DFT results

crystal & symmetry & theory & remark & energy of mixing from WN and TaN in the P63mc structure [meV/atom] \\
\hline
N8Ta3W5 & C2/m, monoclinic & MACE-MPA-0 (machine-learned potential) & doubtful & 11.50 \\